## a-In–Ga–Zn–O with cation ratio In:Ga:Zn = 2:1:3, O atom (of those within 4 Å) whose 1s level changes most at an O vacancy holding one H (charge +1)
r²SCAN ΔSCF results
remark: not checked against measurements; a learned potential made the glass; without the cell's charged background, about 0.2 eV higher per unit of positive charge
O 1s XPS binding-energy shift from the element's mean in the defect-free film (6-site average): -0.03 eV
lowest of 6 site-resolved oxygen 1s binding-energy shifts, with the oxygen mean in the defect-free film taken as zero: -0.55 eV
O 1s chemical shift with respect to the average O 1s binding energy in the defect-free film, highest of 6 sites: 0.72 eV

## TiN(001)/monoclinic HfO2(010)/TiN(001) capacitor, O atom (bonded to 3 Hf at 1.99 to 2.15 Å; 2.6 Å from the defect's centre; 4.1 Å into the monoclinic HfO2(010) from the electrode's outer plane) at interstitial N (2.1 Å into the monoclinic HfO2(010) from the electrode's outer plane) in a stack
LAK ΔSCF on r²SCAN geometries results
remark: atoms' shifts narrowly missed their lab check; one small model of the interface; the stack has a lower, rebuilt form; includes a wider rearrangement of the stack; atoms move off their sites; the shift's zero is unsure by a few tenths of an eV
O 1s core-level binding-energy shift ΔEB from the mean peak position 3 to 5.5 Å from the metal in monoclinic HfO2(010) with the defect absent: -0.40 eV

## HfO2 on Si(110) with an interfacial SiO2 layer, O atom (bonded to 3 Si at 1.77 to 1.96 Å; 2.0 Å from the defect's centre; 1.0 Å into the amorphous SiO2 from the Si/SiO2 interface at the channel's upper face) at a Si dangling bond (backed by three Si, a centre of the Pb family) (charge +1; 0.5 Å into the Si from the Si/SiO2 interface at the channel's upper face) in a stack
r²SCAN ΔSCF on HSE06 geometries results
remark: atoms' shifts narrowly missed their lab check; one small model of the interface
O 1s core-level shift relative to the mean binding energy inside the defect-free amorphous SiO2 on the channel's upper face: 0.97 eV

## Si(110)–SiO2 interface, O atom (bonded to 2 Si at 1.61 to 1.65 Å with an angle of 135°; 3.3 Å from the defect's centre; 0.5 Å into the amorphous SiO2 from the interface) at a Si dangling bond (backed by three Si, a centre of the Pb family) (charge 0; spin moment 1 μB; 1.0 Å into the Si from the interface) in a stack
r²SCAN ΔSCF on HSE06 geometries results
remark: atoms' shifts narrowly missed their lab check; one small model of the interface; the mean of any spin-split line
O 1s chemical shift from the average binding energy in the bulk-like region of the amorphous SiO2 in the absence of the defect: -1.02 eV

## bare monoclinic HfO2(001), O atom (in C5H7O2; bonded to C, and to 2 Hf of the surface) of reacted acetylacetone (enol) (split into C5H7O2 (on Hf) and H (on O)), coverage 0.95 per nm²
PBEsol ΔSCF on r²SCAN+rVV10 geometries results
remark: not checked against measurements; the surface is metastable, as it has a lower form; other products may be lower
ΔBE(O 1s) relative to gas-phase acacH (O bonded to C): 0.98 eV

## Mo(110)/a-Al2O3/Mo(110) stack with 6.2 extra O atoms per nm², added O atom (bonded to 3 Al at 1.75 to 1.91 Å; 3.5 Å into the amorphous Al2O3 from the electrode's outer plane) at interstitial O (3.5 Å into the amorphous Al2O3 from the electrode's outer plane) in a stack
PBEsol ΔSCF on r²SCAN geometries results
remark: atoms' shifts narrowly missed their lab check; one small model of the interface; the stack has a lower, rebuilt form; includes a wider rearrangement of the stack; the shift's zero is unsure by a few tenths of an eV
ΔBE(O 1s) vs. the defect-free a-Al2O3 average at 3–5.5 Å from the metal: -0.19 eV
O 1s initial-state BE shift relative to the average for atoms between 3 and 5.5 Å from the metal in pristine amorphous Al2O3: -0.26 eV
core-hole screening contribution to the O 1s binding energy shift, referenced to the average over sites 3–5.5 Å from the metal in defect-free a-Al2O3: 0.07 eV

## Ru(0001) with 1 ML of H in fcc sites, O atom (bonded to 3 Ru of the surface) of adsorbed atomic O, coverage 0.99 per nm²
RPBE ΔSCF on r²SCAN+rVV10 geometries results
remark: not checked against measurements; at best metastable, as a reacted form is lower; a bond of the surface opens
O 1s CLS relative to O coordinated to 2 H in an isolated H2O molecule, with the pre-adsorption surface work function added: -4.97 eV

## amorphous InGaO_x (In/Ga = 1/1), O atom (of a hydroxyl; neighbours Ga at 1.90 Å (which has 4 O), Ga at 1.90 Å (4 O); H at 1.002 Å; 1.0 Å from the defect) at an O vacancy holding two H (charge +2; as one H on metal and a hydroxyl; the missing O was bonded to 1 In and 2 Ga; nearest metals In at 2.0 Å, Ga at 2.2 Å, Ga at 2.2 Å, Ga at 3.2 Å and In at 3.3 Å)
HSE06 ΔSCF on r²SCAN geometries results
remark: a learned potential made the glass; the structure isn't a minimum in HSE06; without the cell's charged background, about 0.2 eV higher per unit of positive charge
O 1s BE shift vs. mean O BE of the defect-free film: 1.67 eV

## a-In–Ga–Zn–O with cation ratio In:Ga:Zn = 10:1:1, random atom, defect-free
HSE06 ΔSCF on r²SCAN geometries results
remark: not checked against measurements; a learned potential made the glass
O 1s XPS binding-energy shift from the element's mean in the defect-free film (32-site average): -0.02 eV
lowest of 32 site-resolved oxygen 1s binding-energy shifts, with the oxygen mean in the defect-free film taken as zero: -0.68 eV
O 1s chemical shift with respect to the average O 1s binding energy in the defect-free film, highest of 32 sites: 0.65 eV
1-sigma scatter of the oxygen 1s core-electron binding energy shift (ΔCEBE) across 32 sites: 0.33 eV
average O 1s BE shift for the 3 sites with 2 In and 1 Ga nearest neighbors (vs. the O mean in the defect-free film): 0.25 eV
O 1s core-level shift (CLS) averaged over the 9 sites with 3 In as bonded neighbours and referenced to the mean O binding energy in the defect-free film: -0.28 eV

## a-La2O3/a-HfO2 stack, O atom (bonded to 3 Hf at 2.05 to 2.10 Å; 1.5 Å into the amorphous HfO2 from the interface) in a stack
PBEsol ΔSCF on HSE06 geometries results
remark: atoms' shifts narrowly missed their lab check; one small model of the interface; includes this model's interface dipole
EB − ⟨EB⟩ for O 1s (average taken inside the amorphous La2O3): 1.13 eV
O 1s XPS shift (initial-state part, referenced to the average peak position inside the amorphous La2O3 film): 0.74 eV
O 1s binding-energy shift due to final-state effects (reference: average line inside the amorphous La2O3 film): 0.39 eV

## amorphous In-Ga-Zn oxide (In:Ga:Zn = 5:1:3), O atom (neighbours Zn at 1.88 Å (which has 4 O), Zn at 1.91 Å (4 O), In at 2.07 Å (5 O); 3.73 Å from the defect) at an O vacancy (charge 0; the missing O was bonded to 3 In; nearest metals In at 2.0 Å, Zn at 2.2 Å, In at 2.4 Å, In at 2.5 Å and In at 2.9 Å)
HSE06 ΔSCF on r²SCAN geometries results
remark: not checked against measurements; a learned potential made the glass; the structure isn't a minimum in HSE06; it may ionize in a larger cell
O 1s BE shift vs. mean O BE of the defect-free film: -1.10 eV

## α-quartz SiO2, arsenic on the oxygen site, charge -1, atom: O with 2 Si at 1.59 to 1.64 Å, 3.0 Å from the defect
PBEsol ΔSCF on r²SCAN geometries results
remark: such values missed their lab check
O 1s core-level shift relative to the perfect crystal: -1.43 eV

## amorphous Ga-Zn oxide (Ga:Zn = 5:1), O atom (neighbours Ga at 1.85 Å (which has 4 O), Ga at 1.88 Å (3 O), Zn at 2.18 Å (5 O); 2.71 Å from the defect) at an O vacancy (charge 0; the missing O was bonded to 3 Ga; nearest metals Ga at 1.5 Å, Ga at 1.9 Å, Ga at 2.5 Å, Ga at 3.1 Å and Ga at 3.5 Å)
HSE06 ΔSCF on r²SCAN geometries results
remark: not checked against measurements; a learned potential made the glass
O 1s BE shift vs. mean O BE of the defect-free film: -0.41 eV

## amorphous phase of InGaZnO4 (270 K/ps quench), O atom (neighbours Ga at 1.78 Å (which has 4 O), Ga at 1.79 Å (4 O); 3.39 Å from the defect) at interstitial H (charge -1; as H on metal; nearest metals Zn at 1.6 Å, Zn at 1.8 Å, In at 2.7 Å, Zn at 3.2 Å and Zn at 3.6 Å)
HSE06 ΔSCF on r²SCAN geometries results
remark: not checked against measurements; a learned potential made the glass; the structure isn't a minimum in HSE06; usually not the lowest form at this charge; without the cell's charged background, about 0.2 eV higher per unit of positive charge
O 1s BE shift vs. mean O BE of the defect-free film: -0.54 eV

## bixbyite Y2O3, titanium on the yttrium site, charge +1, on the Y site with 6 O at 2.28 Å, atom: O with 1 Ti at 2.03 Å and 3 Y at 2.32 to 2.37 Å, 2.0 Å from the defect
r²SCAN ΔSCF results
remark: such values missed their lab check
O 1s core-level shift relative to the perfect crystal: 0.38 eV
initial-state term of ΔEB(O 1s) (defective minus perfect crystal): 0.61 eV
ΔEB(O 1s) due to final-state effects (vs. the pristine host): -0.23 eV

## amorphous In-Ga-Zn oxide (In:Ga:Zn = 2:1:1), O atom (of a hydroxyl; neighbours Zn at 1.98 Å (which has 5 O), In at 2.06 Å (5 O); H at 0.985 Å; 0.98 Å from the defect) at interstitial H (charge +1; as a hydroxyl; nearest metals Zn at 2.5 Å, In at 2.5 Å, In at 2.6 Å, Ga at 2.7 Å and In at 3.1 Å)
r²SCAN ΔSCF results
remark: a learned potential made the glass; without the cell's charged background, about 0.2 eV higher per unit of positive charge
O 1s BE shift vs. mean O BE of the defect-free film: 0.95 eV

## a-HfO2 between two Ti3AlC(001) contacts, O atom (bonded to 3 Hf at 2.06 to 2.07 Å; 2.4 Å from the defect's centre; 3.9 Å into the amorphous HfO2 from the electrode's outer plane) at an O vacancy (1.8 Å into the amorphous HfO2 from the electrode's outer plane) in a stack
r²SCAN ΔSCF results
remark: atoms' shifts narrowly missed their lab check; one small model of the interface; the stack's own moments are left out
O 1s BE shift vs. the same atom without the defect: -0.09 eV

## a-Al2O3/a-Si3N4 stack, O atom (bonded to 3 Al at 1.77 to 1.89 Å; 4.1 Å into the amorphous Al2O3 from the interface) in a stack
HSE06 ΔSCF results
remark: atoms' shifts narrowly missed their lab check; one small model of the interface
EB − ⟨EB⟩ for O 1s (average taken inside the amorphous Al2O3): 0.08 eV

## corundum (Al2O3), complex formed by gallium on the aluminum site and hydrogen at an interstitial site, charge -1, atom: O with 3 Al at 1.83 to 1.94 Å and 1 Ga at 1.95 Å, 2.0 Å from the defect
PBEsol ΔSCF on r²SCAN geometries results
remark: such values missed their lab check
O 1s core-level shift relative to the perfect crystal: -0.78 eV

## a-In–Ga–Zn–O with cation ratio In:Ga:Zn = 3:1:1, O atom (of a hydroxyl; neighbours Ga at 2.04 Å (which has 5 O), In at 2.28 Å (5 O), In at 2.34 Å (6 O); H at 0.979 Å; 0.98 Å from the defect) at interstitial H (charge +1; as a hydroxyl; nearest metals Ga at 2.5 Å, Zn at 2.6 Å, In at 2.7 Å, In at 2.9 Å and In at 3.1 Å)
HSE06 ΔSCF on r²SCAN geometries results
remark: a learned potential made the glass; without the cell's charged background, about 0.2 eV higher per unit of positive charge
O 1s BE shift vs. mean O BE of the defect-free film: 2.05 eV

## amorphous InZnO_x (In/Zn = 2/1), O atom (of a hydroxyl; neighbours Zn at 1.98 Å (which has 4 O), Zn at 2.15 Å (5 O), In at 2.30 Å (5 O); H at 0.968 Å; 0.97 Å from the defect) at interstitial H (charge -1; as a hydroxyl; nearest metals Zn at 2.3 Å, Zn at 2.5 Å, In at 2.7 Å, In at 2.9 Å and In at 2.9 Å)
LAK ΔSCF on r²SCAN geometries results
remark: a learned potential made the glass; it may ionize in a larger cell; metals trap two of the electrons, and in HSE06 such forms are almost never as stable as charge +1; includes a lasting rearrangement of the glass; without the cell's charged background, about 0.2 eV higher per unit of positive charge
O 1s BE shift vs. mean O BE of the defect-free film: 1.41 eV

## amorphous In-Ga-Zn oxide (In:Ga:Zn = 2:3:1), hydroxyl's O at interstitial H (charge -1; with two electrons trapped on metals)
HSE06 ΔSCF on r²SCAN geometries results
remark: a learned potential made the glass; without the cell's charged background, about 0.2 eV higher per unit of positive charge; some sites may ionize in a larger cell; some sites include a lasting rearrangement of the glass; most sites are probably less stable than at charge +1
O 1s XPS binding-energy shift from the element's mean in the defect-free film (8-site average): 0.69 eV
lowest of 8 site-resolved oxygen 1s binding-energy shifts, with the oxygen mean in the defect-free film taken as zero: 0.30 eV
O 1s chemical shift with respect to the average O 1s binding energy in the defect-free film, highest of 8 sites: 1.27 eV

## amorphous InGaO_x (In/Ga = 1/5), O atom (neighbours Ga at 1.86 Å (which has 5 O), Ga at 1.87 Å (4 O), Ga at 1.90 Å (5 O); 3.82 Å from the defect) at an O vacancy (charge 0; the missing O was bonded to 3 Ga; nearest metals Ga at 1.5 Å, Ga at 1.8 Å, Ga at 2.1 Å, Ga at 3.2 Å and Ga at 3.5 Å)
r²SCAN ΔSCF results
remark: not checked against measurements; a learned potential made the glass
O 1s BE shift vs. mean O BE of the defect-free film: 0.55 eV

## a-In–Ga–Zn–O with cation ratio In:Ga:Zn = 1:2:1, O atom (neighbours Zn at 1.92 Å (which has 4 O), Ga at 1.95 Å (5 O), In at 2.19 Å (5 O), In at 2.22 Å (6 O)), defect-free, quenched sample 3
HSE06 ΔSCF on r²SCAN geometries results
remark: not checked against measurements; a learned potential made the glass
O 1s BE shift vs. mean O BE of the defect-free film: -0.37 eV